Computed values

Zr2Si [I4/mcm]; r2SCAN meta-GGA; mass per unit volume: 6.01 g/cm³; E_coh: 6.18 eV atom⁻¹; density of states at the Fermi level: 0.44 per eV per atom; vs measured: density = 5.96 g/cm³ (C16 tetragonal)
TlLuTa2O8 [P2]; r2SCAN meta-GGA; mass per unit volume: 9.53 g/cm³; decomposition energy ΔE_d (compound minus competing phases): 6 meV atom⁻¹; E_coh: 6.59 eV atom⁻¹
copper(II) metavanadate [I4122]; r2SCAN meta-GGA; mass per unit volume: 1.45 g/cm³; E_coh: 5.40 eV atom⁻¹
boric oxide [C2]; r2SCAN meta-GGA; mass per unit volume: 1.85 g/cm³; decomposition energy ΔE_d (compound minus competing phases): 32 meV atom⁻¹; E_coh: 6.69 eV atom⁻¹; vs measured: B2O3 (amorphous): density = 1.8 g/cm³; B2O3 (phase not stated): cohesive energy = 6.467 eV per atom (heats of formation)
lithium iodide [P63/mmc]; r2SCAN+rVV10; mass per unit volume: 4.21 g/cm³; decomposition energy ΔE_d (compound minus competing phases): -936 meV atom⁻¹; E_coh: 2.90 eV atom⁻¹; vs measured: LiI (Fm-3m): density = 4.06 g/cm³ (298 K), cohesive energy = 536.62 kJ/mol (298 K)
Zn2Mo3O8 [R3m]; r2SCAN meta-GGA; mass per unit volume: 6.04 g/cm³; decomposition energy ΔE_d (compound minus competing phases): 45 meV atom⁻¹; E_coh: 5.22 eV atom⁻¹
barium cobalt arsenate [R-3]; r2SCAN+U; mass per unit volume: 5.19 g/cm³
UMgRh2 [Fm-3m]; r2SCAN meta-GGA; mass per unit volume: 10.97 g/cm³; decomposition energy ΔE_d (compound minus competing phases): 110 meV atom⁻¹; E_coh: 5.05 eV atom⁻¹; density of states at the Fermi level: 1.15 per eV per atom